DFT results

Q: What does rev-vdW-DF2 on r2SCAN+rVV10 geometries give for one Xe atom in GeS₂ (amorphous) (remark: not checked against measurements; a learned potential made the glass; in some cells the barrier is only a lower bound for its path, or the top is approximate, as no saddle converged)?
A: The median activation energy of permeability for 5 model cells (peak of the lowest-barrier path across the glass, gas-phase reference) is 0.86 eV and the energy barrier for diffusion along the easiest path through the glass (highest point minus lowest-energy site, median of 5 supercells) is 1.03 eV.

Task: estimate the PBE0-D3(BJ) on r2SCAN+rVV10 geometries result for one N2 molecule in As₂Se₃ (amorphous) (single-cell bottleneck, center-to-nearest-atom distance 2.19 Å in the pristine glass, closest approach 2.99 Å between N and As) (remark: not checked against measurements; a learned potential made the glass; what the saddle joins is unconfirmed; the barrier is only a lower bound for its path).
Answer: permeation barrier (highest point on the lowest-barrier path through the glass, relative to the free gas) 0.86 eV and diffusion barrier (highest point on the lowest-barrier path through the glass, relative to the lowest-energy site) 0.85 eV

Q: What does r2SCAN on r2SCAN+rVV10 geometries give for one Ne atom in amorphous TiSi2O6 (remark: not checked against measurements; a learned potential made the glass)?
A: The median activation energy of permeability for 5 model cells (peak of the lowest-barrier path across the glass, gas-phase reference) is 0.47 eV.

Q: What does r2SCAN on r2SCAN+rVV10 geometries give for one Kr atom in LaAlO₃ (amorphous) (remark: not checked against measurements; a learned potential made the glass; in some cells a lower path may be missing, or what the saddle joins is unconfirmed, or the barrier is only a lower bound for its path)?
A: The median activation energy of permeability for 5 model cells (peak of the lowest-barrier path across the glass, gas-phase reference) is 4.83 eV.

Task: estimate the r2SCAN on r2SCAN+rVV10 geometries result for one NH3 molecule in amorphous GeO2 (at one cell's bottleneck, in a ring of 11 Ge and 11 O atoms, centred 2.21 Å from the nearest atom of the undisturbed glass, closest contact H to O 1.84 Å) (remark: not checked against measurements; a learned potential made the glass; a lower path may be missing).
Answer: permeation barrier (highest point on the lowest-barrier path through the glass, relative to the free gas) 0.44 eV and diffusion barrier (highest point on the lowest-barrier path through the glass, relative to the lowest-energy site) 1.41 eV

Task: estimate the rev-vdW-DF2 on r2SCAN+rVV10 geometries result for one NH3 molecule in amorphous SiO_x (x = 1.5) in a supercell of composition Si₄₄O₆₆ (at one cell's bottleneck, in a ring of 10 Si and 4 O atoms, centred 1.7 Å from the nearest atom of the undisturbed glass, closest contact H to O 1.98 Å) (remark: not checked against measurements; the glass is a bond-switching model; for the intact gas, which may also react with the glass; a lower path may be missing).
Answer: permeation barrier (highest point on the lowest-barrier path through the glass, relative to the free gas) 0.68 eV and diffusion barrier (highest point on the lowest-barrier path through the glass, relative to the lowest-energy site) 1.35 eV

Q: What does rev-vdW-DF2 on r2SCAN+rVV10 geometries give for one Kr atom in a-Si:H (10% H, H₁₂Si₁₀₈ cell) (at one cell's bottleneck, in a ring of 11 Si atoms, centred 0.69 Å from the nearest atom of the undisturbed glass, closest contact Kr to H 2.38 Å) (remark: not checked against measurements; a learned potential made the glass)?
A: The permeation barrier (highest point on the lowest-barrier path through the glass, relative to the free gas) is 3.46 eV and the diffusion barrier (highest point on the lowest-barrier path through the glass, relative to the lowest-energy site) is 2.69 eV.

Q: What does rev-vdW-DF2 on r2SCAN+rVV10 geometries give for one N2 molecule in amorphous silicon nitride with excess silicon and 13 at.% incorporated H (SiN:H, simulated as Si₅₂N₅₆H₁₆) (at one cell's bottleneck, in a ring of 8 Si and 6 N atoms, centred 1.22 Å from the nearest atom of the undisturbed glass, closest contact N to H 2.03 Å) (remark: not checked against measurements; the glass is a bond-switching model; for the intact gas, which may also react with the glass)?
A: The permeation barrier (highest point on the lowest-barrier path through the glass, relative to the free gas) is 3.10 eV and the diffusion barrier (highest point on the lowest-barrier path through the glass, relative to the lowest-energy site) is 3.06 eV.